## CsSrCl3 [P4/mbm], (100) surface, 15.5 Å film
PBEsol+D4+SOC results
electron affinity: 2.06 eV